Calculations on V2RhPd (#123) with r2SCAN yield an electrons per atom (filled shells, V 3d) of 3.8, a band centre from the Fermi level (filled shells, V 3d) of -1.76 eV, an electrons per atom (filled shells, Rh 4d) of 8.2, a band centre from the Fermi level (filled shells, Rh 4d) of -3.30 eV, an electrons per atom (filled shells, Pd 4d) of 9.2 and a band centre from the Fermi level (filled shells, Pd 4d) of -3.81 eV.
With r2SCAN, we obtain for Ba2AgSi3 (#69) an electrons per atom (filled shells, Ba 5p) of 6.0, a band centre from the Fermi level (filled shells, Ba 5p) of -13.83 eV, an electrons per atom (filled shells, Ag 4d) of 9.8, a band centre from the Fermi level (filled shells, Ag 4d) of -5.39 eV, an electrons per atom (filled shells, Si 3p) of 3.5 and a band centre from the Fermi level (filled shells, Si 3p) of -2.75 eV.
Calculations on LaScPt2Zn2 (P-3m1) with r2SCAN yield an electrons per atom (filled shells, La 5d) of 2.3, a band centre from the Fermi level (filled shells, La 5d) of -2.38 eV, an electrons per atom (filled shells, La 4f) of 0.2, a band centre from the Fermi level (filled shells, La 4f) of -1.84 eV, an electrons per atom (filled shells, Sc 3d) of 1.9 and a band centre from the Fermi level (filled shells, Sc 3d) of -2.49 eV.
Calculations on LaAsS3 (Pna21) with r2SCAN yield an electrons per atom (filled shells, La 5d) of 1.6, an electrons per atom (filled shells, La 4f) of 0.2, a band centre from the valence band top (filled shells, La 4f) of -2.09 eV, an electrons per atom (filled shells, As 4s) of 1.8, a band centre from the valence band top (filled shells, As 4s) of -10.34 eV and an electrons per atom (filled shells, As 4p) of 2.6.
With r²SCAN+U, we obtain for Ce3CI5 (#2) an electrons per atom (filled shells, Ce 5d) of 2.0, an electrons per atom (filled shells, Ce 4f) of 1.2, a band centre from the valence band top (filled shells, Ce 4f) of -1.42 eV, an electrons per atom (filled shells, C 2p) of 3.0, an electrons per atom (filled shells, I 5p) of 5.2 and a band centre from the valence band top (filled shells, I 5p) of -4.03 eV.
With r²SCAN+rVV10, we obtain for Cs2LiInCl6 (#166) an electrons per atom (filled shells, Cs 5p) of 6.0, a band centre from the valence band top (filled shells, Cs 5p) of -5.72 eV, an electrons per atom (filled shells, In 5s) of 0.8, a band centre from the valence band top (filled shells, In 5s) of -5.92 eV, an electrons per atom (filled shells, In 5p) of 1.4 and an electrons per atom (filled shells, Cl 3p) of 5.6.
Calculations on LaIrSn2 (#71) with r2SCAN yield an electrons per atom (filled shells, Sn 5s) of 1.4, a band centre from the Fermi level (filled shells, Sn 5s) of -7.56 eV, an electrons per atom (filled shells, Sn 5p) of 2.6 and a band centre from the Fermi level (filled shells, Sn 5p) of -2.84 eV.
Calculations on KCdNpCl6 (#163) with r²SCAN+U yield an electrons per atom (filled shells, K 3p) of 6.0, a band centre from the valence band top (filled shells, K 3p) of -13.00 eV, an electrons per atom (filled shells, Cd 4d) of 10, a band centre from the valence band top (filled shells, Cd 4d) of -8.13 eV, an electrons per atom (filled shells, Np 6d) of 1.6 and an electrons per atom (filled shells, Np 5f) of 4.2.
With r2SCAN, we obtain for Mn3Co4Sb (#139) an electrons per atom (filled shells, Sb 5p) of 3.7 and a band centre from the Fermi level (filled shells, Sb 5p) of -5.06 eV.
Calculations on LiInSnCl4 (#11) with r²SCAN+rVV10 yield an electrons per atom (filled shells, In 5s) of 1.9, a band centre from the valence band top (filled shells, In 5s) of -1.85 eV, an electrons per atom (filled shells, In 5p) of 0.8, an electrons per atom (filled shells, Sn 5s) of 1.8, a band centre from the valence band top (filled shells, Sn 5s) of -4.95 eV and an electrons per atom (filled shells, Sn 5p) of 1.4.
Calculations on MgTi11O20 (#8) with r²SCAN+U yield an electrons per atom (filled shells, Ti 3d) of 2.0, a band centre from the valence band top (filled shells, Ti 3d) of -4.80 eV, an electrons per atom (filled shells, O 2p) of 5.0 and a band centre from the valence band top (filled shells, O 2p) of -5.32 eV.
Calculations on ordered CuGeAs1.5P0.5 (#5) with r2SCAN yield an electrons per atom (filled shells, Cu 3d) of 9.6, a band centre from the Fermi level (filled shells, Cu 3d) of -3.08 eV, an electrons per atom (filled shells, Ge 4s) of 1.4, a band centre from the Fermi level (filled shells, Ge 4s) of -9.32 eV, an electrons per atom (filled shells, Ge 4p) of 2.4 and an electrons per atom (filled shells, As 4s) of 1.7.